{"compound": "lanthanum aluminum oxide (La3AlO)", "space_group": "No. 221", "method": "r²SCAN-L", "DOS within ~0.2 eV of EF [states/eV per atom]": 0.623}
{"compound": "radium sulphide", "space_group": "No. 225", "experiment": "density 6.03 g/cm³, a = 6.575 Å", "method": "r²SCAN", "ρ_calc [g/cm³]": 5.902, "average nearest-neighbor distance ⟨dNN⟩ [Å]": 3.311, "a-axis lattice constant [Å]": 6.622, "average S-site bond length (6 nearest neighbors) [Å]": 3.311}
{"compound": "lanthanum magnesium germanide (LaMg4Ge3)", "space_group": "No. 123", "method": "r²SCAN", "DOS within ~0.2 eV of EF [states/eV per atom]": 0.326, "GH [GPa]": 34.60, "VRH Young's modulus [GPa]": 87.37, "stiffness matrix element C11 [GPa]": 125.0, "stiffness matrix element C12 [GPa]": 21.89, "stiffness matrix element C13 [GPa]": 39.39}
{"compound": "TiCuAl2 intermetallic", "space_group": "No. 44", "system": "in the unit cell of CoCuAl2", "method": "GAM", "remark": "doubtful: it relaxed to a cell whose proportions differ from the given one's by over 8%; without LO-TO splitting", "highest-frequency Γ mode without LO–TO splitting [cm^-1]": 502}
{"compound": "cesium mercury indium fluoride (CsHgInF6)", "space_group": "No. 149", "method": "PET-MAD-S 1.6 (machine-learned potential)", "lowest zone-center optical phonon frequency (negative if imaginary) [cm^-1]": 46.58}
{"compound": "HP1-SiS2", "space_group": "P21/c", "system": "+1.6% uniaxial strain along [010]", "method": "HSE06+D3", "lowest zone-center optical phonon frequency (negative if imaginary) [cm^-1]": 76.81}
{"compound": "V5Fe intermetallic", "space_group": "No. 123", "method": "r²SCAN", "computed E_gap [eV]": 0.00}
{"compound": "LaSc3S4", "space_group": "Pm-3m", "system": "+1.5% biaxial strain in the (001) plane", "method": "GGA-PBEsol", "DOS within ~0.2 eV of EF [states/eV per atom]": 0.579, "energy relative to the unstrained structure [meV per atom]": 6.863, "average in-plane stress (tensile positive) [GPa]": 3.586}
{"compound": "Mg2Hg3SeTe4", "space_group": "No. 160", "method": "MACE-MPA-0 (machine-learned potential)", "stiffness matrix element C44 [GPa]": 10.57, "VRH Poisson's ratio": 0.332, "longitudinal wave velocity of the polycrystalline aggregate [km/s]": 2.988, "S-wave velocity of the polycrystalline material [km/s]": 1.497, "θD from elastic constants [K]": 153.0}
{"compound": "AuSbAs", "space_group": "No. 156", "method": "DFT-LDA", "DOS within ~0.2 eV of EF [states/eV per atom]": 0.481, "mean magnitude of the group velocity on the Fermi surface [10⁵ m/s]": 9.320}
{"compound": "RbZn4P2As", "space_group": "No. 123", "method": "MS1", "mean atomic volume [Å^3/atom]": 21.5}
{"compound": "Sc2AsSe", "space_group": "No. 194", "system": "in the unit cell of Sc2AsTe", "method": "AM05", "DOS within ~0.2 eV of EF [states/eV per atom]": 0.567}
{"compound": "Ag3Sb", "space_group": "Pmmn", "method": "vdW-DF-cx", "remark": "without LO-TO splitting", "highest-frequency Γ mode without LO–TO splitting [cm^-1]": 157}
{"compound": "Ir2CuAl4", "space_group": "R-3m", "method": "GGA-PBEsol", "stiffness matrix element C33 [GPa]": 269.7, "stiffness matrix element C44 [GPa]": 59.96, "VRH Poisson's ratio": 0.313, "longitudinal wave velocity of the polycrystalline aggregate [km/s]": 5.438, "S-wave velocity of the polycrystalline material [km/s]": 2.838, "θD from elastic constants [K]": 387.2}
{"compound": "Ru4GeSi3", "space_group": "R3", "system": "at 4 GPa", "method": "r²SCAN", "computed E_gap [eV]": 0.25}
{"compound": "calcium nitride fluoride", "space_group": "No. 166", "method": "GGA-PBEsol", "bulk elastic modulus [GPa]": 73}
{"compound": "VPd2Au intermetallic", "space_group": "No. 123", "method": "r²SCAN", "in-plane ρ0 × λ (⊥ c) [10⁻¹⁶ Ω m²]": 6.294, "ρ × λ parallel to the c axis [10⁻¹⁶ Ω m²]": 11.31}
{"compound": "AlNiPt2 intermetallic", "space_group": "No. 123", "method": "HSE", "remark": "doubtful: the cell and its end members may not have kept one structure", "E_mix (ref. NiPt and AlPt, both P4/mmm) [meV per atom]": -133.9}
{"compound": "CrIr5 intermetallic", "space_group": "No. 65", "method": "r²SCAN", "formation energy from the elements [eV atom⁻¹]": -0.15}
{"compound": "gold chromium sulfide (AuCrS2)", "space_group": "No. 166", "system": "(10-10) plane strained biaxially by -1%", "method": "HSE", "net spin moment [μB per atom]": 0.00}
{"compound": "Ni4Au", "space_group": "C2/m", "system": "on the lattice of Pt4Au", "method": "PET-OMat-S (machine-learned potential)", "lowest zone-center optical phonon frequency (negative if imaginary) [cm^-1]": -40.36}
{"compound": "CaY2Pt3 intermetallic", "space_group": "No. 123", "method": "AM05", "formation energy from the elements [eV atom⁻¹]": -1.01}
{"compound": "beryllium indium aluminum sulfide (BeInAlS4)", "space_group": "No. 82", "method": "GGA-PBEsol", "bulk elastic modulus [GPa]": 51}
{"compound": "Ag2HgGeSe4", "space_group": "I-42m", "method": "HSE", "me* [m₀]": 0.07}
{"compound": "In4NAs3", "space_group": "No. 38", "method": "HSE", "mean atomic volume [Å^3/atom]": 24.8}
{"compound": "lutetium scandium indium nitride (LuSc2InN4)", "space_group": "No. 139", "method": "vdW-DF", "remark": "doubtful: it includes the strain energy of another functional's geometry", "formation energy from the elements [eV atom⁻¹]": -1.49}
{"compound": "Pd5Ni", "space_group": "P4/mmm", "method": "EAM (force field)", "remark": "without LO-TO splitting", "highest-frequency Γ mode without LO–TO splitting [cm^-1]": 236}
{"compound": "Ti2SeS", "space_group": "No. 74", "system": "in the unit cell of Zr2SeS", "method": "GGA-PBEsol", "average nearest-neighbor distance ⟨dNN⟩ [Å]": 2.502, "average Ti-site bond length (10 nearest neighbors) [Å]": 2.883}
{"compound": "RbAcTe2", "space_group": "P63/mmc", "method": "DD-r²SCANH", "computed minimum vertical band gap [eV]": 3.624}
{"compound": "BiSbTe2Br2", "space_group": "No. 6", "method": "r²SCAN+D3(BJ)", "mean atomic volume [Å^3/atom]": 35.1}
{"compound": "HfPt2 intermetallic", "space_group": "No. 63", "method": "MS-B86bl", "formation energy from the elements [eV atom⁻¹]": -1.07}
{"compound": "In4Te3N", "space_group": "No. 221", "method": "r²SCAN", "ρ_calc [g/cm³]": 6.670, "average nearest-neighbor distance ⟨dNN⟩ [Å]": 2.987, "a-axis lattice constant [Å]": 5.973, "mean Te–neighbor distance (6 nearest neighbors) [Å]": 2.987, "mean N–neighbor distance (6 nearest neighbors) [Å]": 2.987}